First-principles data

(110) face of silicon in which every outermost atom carries one hydrogen atom, reaction Si-H* + SiH3Cl → Si-Cl* + SiH4, supercell area 1.25 nm², p_gas = 10 Pa
functional: transition-state theory on optB88-vdW//r²SCAN+rVV10
remark: r2SCAN+rVV10 missed its lab check on sticking probabilities
Arrhenius Ea of the reaction from the adsorbed state at 250 °C: 1.76 eV
log10 of the first-order rate constant for reaction of the adsorbed species, in s⁻¹, at 250 °C: -5.6
log10 kr (reverse reaction, kr in s⁻¹) at 250 °C: -7.0
log10 of the probability of reaction per gas-surface collision at 250 °C: -18.5

SiO2 on the polar faces of 4H-SiC (model 4), C atom (bonded to 1 C at 1.64 Å and 3 Si at 1.92 to 1.94 Å; 2.1 Å from the defect's centre; 1.3 Å into the 4H-SiC from the interface at the Si face (0001) of 4H-SiC) at a C dangling bond (backed by three C, a C on a Si site of the top layer) with added Cl (charge 0; at the interface at the Si face (0001) of 4H-SiC) in a stack
functional: PBEsol ΔSCF on HSE06 geometries
remark: atoms' shifts narrowly missed their lab check; one small model of the interface
ΔBE(C 1s) vs. the interior average of defect-free 4H-SiC: 0.73 eV
initial-state component of the C 1s binding-energy shift, referenced to the average peak position inside pristine 4H-SiC: 0.66 eV
C 1s binding energy shift due to final-state effects, relative to the average inside the 4H-SiC with the defect absent: 0.07 eV

gaseous PH2(SMe), name: (methanethiolato)phosphine
functional: PBE0-D3(BJ)//ωB97X-D3(BJ)
remark: not checked against measurements
vertical ionisation energy (VIE): 9.12 eV
adiabatic IP: 8.43 eV

α-Al2O3 [R-3c], Ge on Al's site, charge -1, no free-carrier scattering, 1e20 defects/cm³
functional: PBEsol (partly with r²SCAN force constants) + T-matrix and Boltzmann transport
remark: the same calculation in r2SCAN missed its lab check on dopants that give free carriers
average phonon-defect scattering rate at 2 THz due to the mass difference only: 0.27 ns⁻¹
average phonon-defect scattering rate at 3 THz due to the mass difference only: 1.9 ns⁻¹
average phonon-defect scattering rate at 4 THz due to the mass difference only: 9.9 ns⁻¹
average phonon-defect scattering rate at 6 THz due to the mass difference only: 140 ns⁻¹
average phonon-defect scattering rate at 8 THz due to the mass difference only: 77 ns⁻¹
average phonon-defect scattering rate at 12 THz due to the mass difference only: 35 ns⁻¹

gas-phase dissociation MoCl5(OMe2)⁺ → MoCl5⁺ + Me2O
functional: ωB97M-V//ωB97X-D3(BJ)
remark: not checked against measurements; far from the other functionals
dissociation energy (T = 0 K): 1.20 eV

amorphous In-Ga-Zn-O (In:Ga:Zn = 2:1:1), Zn atom (bonded to 4 O; 3.92 Å from the defect) at an O vacancy holding one H (charge -1; as H on metal; the missing O was bonded to 3 In and 1 Zn; nearest metals Zn at 1.8 Å, In at 2.2 Å, In at 2.7 Å, In at 2.8 Å and In at 3.4 Å)
functional: LAK on r²SCAN geometries
remark: such values missed their lab check; a learned potential made the glass; it may ionize in a larger cell; metals trap two of the electrons, and in HSE06 such forms are almost never as stable as charge +1
electric quadrupole interaction constant C_Q(⁶⁷Zn): 13.6 MHz

amorphous In-Ga-Zn-O (In:Ga:Zn = 2:2:1), O atom (neighbours Ga at 1.84 Å (which has 4 O), Zn at 1.94 Å (4 O), Ga at 1.97 Å (5 O)), sample 2, generated by quenching, no defect introduced
functional: LAK ΔSCF on r²SCAN geometries
remark: not checked against measurements; a learned potential made the glass
EB(O 1s) − ⟨EB(O 1s, defect-free film)⟩: -0.15 eV

amorphous InGaZnO4 of low density (5.53 g/cm³), O atom (bonded to 2 In and 1 Ga; 2.98 Å from the defect) at an O vacancy (charge 0; the missing O was bonded to 2 In and 1 Ga; nearest metals In at 1.5 Å, In at 2.0 Å, Ga at 2.9 Å, Ga at 3.2 Å and In at 3.2 Å)
functional: r2SCAN
remark: such values missed their lab check; a learned potential made the glass
nuclear quadrupole coupling constant C_Q of ¹⁷O: 5.81 MHz
EFG asymmetry parameter η: 0.17

gas-phase reaction Ti(MeCp)(NEtMe)3 → Ti(MeCp)(NEtMe)2 + NEtMe
functional: ωB97M-V//PBE0-D3(BJ)
remark: not checked against measurements
bond strength as the dissociation enthalpy at T = 298 K: 260.9 kJ mol⁻¹
Gibbs free energy of reaction at 298 K and 1 bar: 194 kJ mol⁻¹
Gibbs free energy of reaction at 500 K and 1 bar: 149 kJ mol⁻¹
Gibbs free energy of reaction at 700 K and 1 bar: 105 kJ mol⁻¹

Σ13 (52-70)[0001] symmetric tilt grain boundary in hcp Ru
functional: PBEsol
remark: the same calculation in r2SCAN missed its lab check
σGB (grain boundary energy): 2.128 J m⁻²

gas-phase dissociative electron attachment e⁻ + SiH2(SMe2) → SiH2⁻ + Me2S
functional: B2GP-PLYP-D3(BJ)//ωB97X-D3(BJ)
remark: not checked against measurements
thermochemical threshold Eth(0 K): 0.12 eV

gas-phase oxidative addition WCp2 + SiH2Cl2 → WH(SiHCl2)Cp2
functional: transition-state theory with Eckart tunneling on PBE0-D3(BJ)//ωB97X-D3(BJ)
remark: the same calculation in ωB97M-V missed its lab check on rates; part of the path wasn't followed, so the barrier may be higher; needs a change of spin, so may be far slower; overstated, as the saddle lies below the reactants; may be far slower at low pressure; strong spin-orbit coupling is left out
log₁₀ k∞ at 100 °C (triplet PES, k∞ in cm³ molec⁻¹ s⁻¹): -13.9
log₁₀ k∞ at 200 °C (triplet PES, k∞ in cm³ molec⁻¹ s⁻¹): -14.2
log₁₀ k∞ at 300 °C (triplet PES, k∞ in cm³ molec⁻¹ s⁻¹): -14.4
log₁₀ k∞ at 400 °C (triplet PES, k∞ in cm³ molec⁻¹ s⁻¹): -14.5

the gas-phase reaction H2O + Si(NH2)(OSiH3)3 → NH3 + Si(OH)(OSiH3)3, second reactant: a molecular model of an amino group on oxide; surface modeled: silicon oxynitride
functional: PW6B95-D3(BJ)//ωB97X-D3(BJ)
remark: not checked against measurements
Δ‡H at 298 K (singlet PES, referenced to separated reactants): 78.8 kJ mol⁻¹

bare monoclinic HfO2(001), ordered monolayer of the amine C12H27N (R-NH2 → RNH2*, R = dodecyl)
functional: optB88-vdW on rev-vdW-DF2 geometries
remark: not checked against measurements; a small difference, which magnifies errors; at one density or more, includes a rearrangement of the surface
incremental reaction energy per added molecule (2.53 → 3.79 nm⁻², negative if exothermic): -2.9 eV

amorphous In-Ga-Zn oxide (In:Ga:Zn = 1:4:1), O atom (bonded to 1 In and 2 Ga; 3.39 Å from the defect) at interstitial H (charge +1; as a hydroxyl; nearest metals Ga at 2.4 Å, Ga at 2.5 Å, Ga at 2.6 Å, Ga at 2.6 Å and In at 2.7 Å)
functional: r2SCAN
remark: not checked against measurements; a learned potential made the glass; without the cell's charged background, about 0.2 eV higher per unit of positive charge; with the core hole its sign may differ
initial-state chemical shift of the O 1s binding energy from its mean in the defect-free film: -0.08 eV
O 1s binding energy shift in the initial-state approximation, relative to the same atom without the defect: 0.17 eV

aqueous species Mn(C₂H₄O₇P₂)(H₂O)₄²⁻, octahedral, sextet, ligand bound by 2 phosphoryl O, protonated at alcohol O; ligand, in any protonation state: 1-hydroxyethane-1,1-diphosphonate
functional: B3LYP-D4/C-PCM with 12 explicit outer waters
mean coordination bond length ⟨Mn–O(phosphoryl)⟩: 2.162 Å
Mn–water bond distance (avg.): 2.249 Å
number of hydrogen bonds accepted from the solute by outer-shell water molecules: 5
total number of HBs accepted from the outer solvating waters: 11

adsorbed CH₃CH₂CH on Co/Si-terminated CoSi(100)
functional: rev-vdW-DF2
Bader charge on the adsorbate (net): -0.78 e
work function change upon adsorption at one adsorbate per 1.17 nm²: -0.47 eV
highest unscaled harmonic adsorbate frequency ω_max: 3021 1/cm

CH₃CH(CH₃)O(a) → CH₃C(CH₃)O(a) + H(a) on the Si-terminated (111) face of TiSi₂, Strukturbericht C54
functional: harmonic transition-state theory on RPBE//rev-vdW-DF2
decadic logarithm of the forward rate coefficient in s⁻¹ at 200 °C: 1.4
decadic logarithm of the forward rate coefficient in s⁻¹ at 300 °C: 3.5
decadic logarithm of the forward rate coefficient in s⁻¹ at 400 °C: 4.9
log10 kb (s⁻¹ per site, unit coverages) at 300 °C: 9.3

LiIr [P-6m2]
functional: r2SCAN
remark: not checked against measurements
ρ₀λ product along a (constant mean free path approximation): 5.35 ×10⁻¹⁶ Ω m²
(ρ₀λ)_c, constant mean free path: 963 ×10⁻¹⁶ Ω m²
(ρ₀λ)_avg, average over transport directions, constant mean free path: 8.00 ×10⁻¹⁶ Ω m²

atomic chlorine adsorbate on unpassivated GaAs(110), 0.74/nm² coverage
functional: r²SCAN+rVV10
Bader charge on the adsorbate (net, positive for electron loss): -0.62 e
vacuum level shift upon adsorption: 0.32 eV
absolute value of the Hirshfeld magnetic moment on the adsorbate: 0.00 μB

clean cobalt (0001) surface, HfCl4 adsorbed on a full inhibitor layer of 3-hexyne (bound by hexyne → C6H9* + ½ H2; 3.4 per nm²), simulation cell cross-section 1.47 nm²
functional: optB88-vdW//r²SCAN+rVV10
remark: not checked against measurements
energy change on adsorption of the intact molecule (negative if bound): -0.53 eV

otherwise H-covered 4H-SiC(000-1) with bilayer steps, reaction SiCl2(g) → SiCl2* (addition to dangling bonds; one Si atom bonds to the bare site) at a bare Si atom at a step's edge, a neighbouring Si bears H, 2.62 nm² cell
functional: r²SCAN+rVV10
r(Si-Si), bond formed, in the product geometry: 2.44 Å

rutile SnO₂ [P4₂/mnm], vacancy on the tin sublattice, charge -3, spin 1/2, about C1 symmetry, nucleus: Sn with 6 O at 1.93 to 2.12 Å, 2.1 Å from the atom with the most spin
functional: r²SCAN on HSE06 geometries
remark: the isotropic part lacks core polarization
isotropic component of the tin-119 hyperfine tensor: 180 MHz
anisotropic ¹¹⁹Sn hyperfine coupling constant b (A∥ = a + 2b): 5.98 MHz

extra H atom at an interstitial site near the amorphous HfO₂/amorphous In₂O₃ interface, site in a-HfO₂ at 5.4 Å from interface no. 2, bound to 1 O in the +1 state and to 2 Hf in the -1 state
functional: TASK
remark: one site in one model; one charge is only metastable; the same calculation in HSE06 missed its lab check
defect level (+1/0) above EV of a-In₂O₃: 4.98 eV
defect level (+1/-1) above EV of a-In₂O₃: 2.92 eV

amorphous In-Ga-Zn oxide (In:Ga:Zn = 1:3:2), O atom (bonded to 1 In, 2 Ga and 1 Zn; to 2 In and 2 Ga without the defect; 3.39 Å from the defect) at an O vacancy (charge +2; the missing O was bonded to 1 In, 1 Ga and 1 Zn; nearest metals Zn at 2.4 Å, In at 2.5 Å, Ga at 2.8 Å, Zn at 3.1 Å and Zn at 3.3 Å)
functional: HSE06 on r²SCAN geometries
remark: such values missed their lab check; a learned potential made the glass
nuclear quadrupole coupling constant C_Q of ¹⁷O: 2.99 MHz

gaseous YCl3(OH2)⁺, doublet, cation of: aquatrichloroyttrium
functional: ωB97X-D3(BJ)
maximum Hirshfeld net spin (α − β) at any one chlorine centre: 0.50
Hirshfeld spin population on the aqua ligand: 0.0

dissociation of AsH₂Cl⁻ into AsH₂ and Cl⁻ in the gas phase
functional: ωB97M-V//ωB97X-D3(BJ)
remark: not checked against measurements
dissociation energy (T = 0 K): 0.42 eV

diffusion of the Si vacancy along the coincidence interface of Si-terminated NiSi2(111) with Ti-terminated TiN(111), matched at 7:12 surface cells, rotated by 10.9°, TiN strained by -2.8% and -2.8%
functional: RPBE
remark: the same calculation in r2SCAN missed its lab check; an idealized interface
point-defect segregation energy from bulk NiSi₂ (negative if exothermic): -0.05 eV

Mo5Al22 [Fdd2]
functional: rev-vdW-DF2
remark: not checked against measurements
harmonic-level free energy change on formation from the elements at 200 °C: -0.222 eV/atom
harmonic-level free energy change on formation from the elements at 300 °C: -0.218 eV/atom
harmonic-level free energy change on formation from the elements at 400 °C: -0.213 eV/atom

gas-phase reaction BiH2(nPr) → BiH2 + nPr
functional: ωB97M-V//PBE0-D3(BJ)
remark: not checked against measurements
bond strength as the dissociation enthalpy at T = 298 K: 191.3 kJ mol⁻¹
Gibbs free energy of reaction at 298 K and 1 bar: 139 kJ mol⁻¹
Gibbs free energy of reaction at 500 K and 1 bar: 103 kJ mol⁻¹
Gibbs free energy of reaction at 700 K and 1 bar: 67 kJ mol⁻¹

decomposition of surface-bound MoO₂I to surface-bound MoOI and O on Mo(110) already carrying 6.2 O adatoms per nm², cell cross-section 1.12 nm^2
functional: RPBE//rev-vdW-DF2
remark: the layer rearranges into a higher form than its reference, and a lower one may exist
activation barrier relative to the adsorbed reactant: 0.32 eV
Ea of the reverse step, with the products adsorbed apart as the reference: 0.83 eV

the reaction MoO(NH2)Cl2* → MoO(HCl)(NH)Cl* on Mo/N-terminated β-Mo2N(001)
functional: optB88-vdW//rev-vdW-DF2
remark: the same calculation in rev-vdW-DF2 missed its lab check
activation barrier relative to the adsorbed reactant: 2.82 eV